Within PBEsol, the Si solute atom at the (111) surface of Cu (Fm-3m, cubic) (stepped (557) surface, no reconstruction, 12.4 Å wide terraces, close-packed A steps decorated with one Si adatom every 7.6 Å) (remark: converged only to about 0.04 eV) is found to have a change in the work function from the clean surface's of 0.14 eV. The solute Ag on the (0001) surface of Ru (P63/mmc) (unreconstructed, with the B step (close-packed, with a triangular microfacet), on the vicinal (01-19) surface with terraces 10.5 Å wide on average, between A and B steps in turn, one Ag per 8.1 Å of step, with Ag in place of a top-layer Ru atom at the step's foot) was studied in PBEsol (remark: converged only to about 0.04 eV), where its change in the work function from the clean surface's equals 0.01 eV.